Calculated properties

We ran DFT-r2SCAN on O trapped at a vacancy of Al in NbAl3 [I4/mmm] (the lowest of the inequivalent Al sites, O next to 4 Al and 1 Nb, including the vacancy's formation, O taken from O2 gas, removed Al referred to the pure element) (remark: not checked against measurements) and found that its energy of solution ΔE_sol (ZPE not included) is 0.26 eV and its solution energy E_sol including zero-point energy is 0.29 eV.
We ran DD-PBE0 on r2SCAN geometries on an In atom inserted into amorphous Si3N4 (charge +3, Fermi level at mid-gap, mean over cells' lowest sites) (remark: not checked against measurements; a learned potential made the glass; the guest binds to a flaw of the glass in some cells) and found that its E_sol vs. isolated In atom is 1.30 eV.
We ran PBE0-D3(BJ) on r2SCAN+rVV10 geometries on one NO molecule in a-SiCN:H with 21 at.% H (modeled as Si46N32C26H28) (at one cell's lowest site, centred 2.27 Å from the nearest atom of the undisturbed glass, closest contact N to H 2.18 Å) (remark: not checked against measurements; the glass is a bond-switching model; the search can miss sites where the gas takes an electron or reacts; for the intact gas, which may also react with the glass; the gas is partly an ion, which semilocal DFT favours; another electronic state may be lower) and found that its incorporation energy relative to the isolated gas species (negative if bound) is -0.04 eV.
We ran optB86b-vdW on r2SCAN geometries on substitutional W in Mo [Im-3m] (remark: not checked against measurements) and found that its E_sol(W) vs. bulk W is -0.01 eV.
When C-site Ni in C1 Ti1 [Fm-3m] (rich limits set by the pure elements or spontaneous vacancies, ignoring other compounds) is calculated with PBEsol on r2SCAN geometries (remark: not checked against measurements), the dissolution energy of Ni from bulk Ni (Ti-rich) is 2.79 eV and the dissolution energy of Ni from bulk Ni (C-rich) is 3.46 eV.
When O in an interstitial position in Pt [Fm-3m] (most stable site, O next to 4 Pt, O taken from O2 gas) is calculated with r2SCAN+rVV10 on rescaled r2SCAN geometries (remark: the same calculation in r2SCAN missed its lab check on heats of solution; run without spin, though r2SCAN would give the crystal moments), the energy of solution ΔE_sol (ZPE not included) is 1.44 eV and the impurity solution energy after r2SCAN zero-point correction is 1.48 eV.
When N-site Si in N5 Ta4 [I4/m] (the lowest of the inequivalent sites, rich limits set by the pure elements or spontaneous vacancies, ignoring other compounds) is calculated with RPBE on r2SCAN geometries (remark: not checked against measurements), the dissolution energy of Si from bulk Si (Ta-rich) is 2.70 eV and the dissolution energy of Si from bulk Si (N-rich) is 4.11 eV.
When Si-site Ag in Mo1 Si2 [I4/mmm] is calculated with RPBE on r2SCAN geometries (remark: not checked against measurements; may not be converged with the cell's size), the heat of solution of silver (references: bulk Ag and bulk Si) is 2.78 eV.